Calculated properties

Cr(001)/w-AlN(0001)/Cr(001) capacitor in short circuit, tFE = 8 cation layers, Cr (bcc) strained to the FE, abrupt interfaces, single domain
functional: HSE06 band edges on the r2SCAN+rVV10 line-up
remark: this method missed its lab check; sensitive to spin
Φn (P pointing away from the interface): 2.44 eV
Φn (P pointing toward the interface): 2.45 eV
hole Schottky barrier height with polarization pointing away from the interface: 3.23 eV
p-type SBH (polarization into the interface): 3.22 eV

a shorted capacitor of polar (Pca21) HfO2 (111) between Ru(0001) electrodes, 6 cation planes thick, hcp Ru strained to fit the film, abrupt single-domain model, polarization counted from cubic fluorite, with 1 O added for each outermost cation at its top interface, polarized toward the top interface
functional: HSE06 band edges on the r2SCAN+rVV10 line-up
remark: this method missed its lab check
Φn (P pointing away from the interface): 2.58 eV
Φn (P pointing toward the interface): 3.45 eV
hole Schottky barrier height with polarization pointing away from the interface: 3.55 eV
p-type SBH (polarization into the interface): 2.68 eV